GGA-PBEsol predicts that neutral V_N (next to 3 Hf and 3 Sc) in Sc4HfN4 in R-3m, no. 166 (36 atoms per supercell) has a density of states within about 0.4 eV of the Fermi level of 0.345 states/eV per atom.
r²SCAN predicts that LiCa2RuO6 in P21/c, no. 14 has a density of states within about 0.4 eV of the Fermi level of 0.336 states/eV per atom, a spin polarisation near the Fermi level of 82.03 % and a largest spin moment on one atom of 0.630 μB.
HSE gives Y2PdCu3Ga4 in P-4m2, no. 115 a density of states within about 0.4 eV of the Fermi level of 0.405 states/eV per atom.
vdW-DF-cx predicts that a neutral Au vacancy (site 1 of 3) in Ba2Au4In3Sb in P-4m2 (30-atom cell) has a density of states within about 0.4 eV of the Fermi level of 0.496 states/eV per atom.
r²SCAN predicts that MgRh4Zn2Ge in P4/mmm, no. 123 has a density of states within about 0.4 eV of the Fermi level of 0.306 states/eV per atom.
GGA-PBEsol predicts that neutral Sr_i in SrRuAlO6 in P312, no. 149 (27 atoms per supercell) has a density of states within about 0.4 eV of the Fermi level of 0.394 states/eV per atom, a spin polarisation near the Fermi level of 45.77 %, a net spin moment of the cell of 4.922 μB and a largest spin moment on one atom of 0.880 μB.
optB88-vdW gives VCrB2 in Amm2, no. 38 a density of states within about 0.4 eV of the Fermi level of 0.547 states/eV per atom.
r²SCAN+SOC gives Pd_Au in Y2AuZn in P4/mmm, no. 123 (substitution level 1/8) a density of states within about 0.4 eV of the Fermi level of 0.585 states/eV per atom.